compound, system, method, remark, thermochemical threshold energy at 0 K [eV]
electron-attachment-induced cleavage of vapor-phase CrOF into neutral CrF and the atomic oxygen anion, -, ωB97M-V//ωB97X-D3(BJ), "not checked against measurements; unsure, as CCSD(T) disagrees", 3.37
the gas-phase dissociative ionization e⁻ + ZnCl(NSi2H6) → ZnCl + NSi2H6⁺ (rearranged) + 2 e⁻, -, ωB97M-V//ωB97X-D3(BJ), not checked against measurements, 9.59
electron-attachment-induced cleavage of vapor-phase RuHF into neutral RuH and the atomic fluorine anion, -, ωB97M-V//ωB97X-D3(BJ), not checked against measurements; a ground state's spin is unsure, 1.03
the gas-phase ion-pair formation e⁻ + Ge(SiCl3)Cl3 → GeCl3⁻ + SiCl3⁺ + e⁻, -, ωB97M-V//ωB97X-D3(BJ), not checked against measurements, 6.81
gas-phase ion-pair formation e⁻ + SnH3(OSiMe3) → SnH3⁻ + OSiMe3⁺ (rearranged) + e⁻, -, ωB97M-V//ωB97X-D3(BJ), not checked against measurements, 8.12
gas-phase dissociative electron attachment e⁻ + PH2(SMe) → PH2⁻ + SMe, -, B2GP-PLYP-D3(BJ)//ωB97X-D3(BJ), not checked against measurements, 1.53
the gas-phase dissociative electron attachment e⁻ + SbH2(NHMe) → SbH(NHMe) + H⁻, -, PBE0-D3(BJ)//ωB97X-D3(BJ), not checked against measurements, 2.01
gas-phase ion-pair formation e⁻ + CuF(vtms) → Cu(vtms)⁺ (rearranged) + F⁻ + e⁻, vtms: vinyltrimethylsilane, r2SCAN-D4//ωB97X-D3(BJ), not checked against measurements, 8.15
formation of the BeCl⁺/Cl⁻ ion pair in electron collisions with free BeCl2 molecules, -, PBE0-D3(BJ)//ωB97X-D3(BJ), not checked against measurements, 10.70
gas-phase dissociative ionization e⁻ + AlH2(NHMe) → AlH(NHMe) + H⁺ + 2 e⁻, -, CCSD(T)//ωB97X-D3(BJ), not checked against measurements, 17.25
F-loss channel forming TaCl4⁻ in DEA to gaseous TaFCl4, -, ωB97M-V//ωB97X-D3(BJ), not checked against measurements; a ground state's spin is unsure, 3.35
gas-phase dissociative attachment (e + TaCl4(NC4H8) → NC4H8 + TaCl4⁻), ligand: pyrrolidino, B2GP-PLYP-D3(BJ)//ωB97X-D3(BJ), not checked against measurements; a ground state's spin is unsure, 1.86